Simulation summary

SevenNet-l3i5 (machine-learned potential) run on As1 In5 N1 P3 (Imm2, orthorhombic), uniaxial strain ∥ [100]: -1% finished: lowest optical-branch frequency at the BZ center (negative for an imaginary mode) = 52.13 cm-1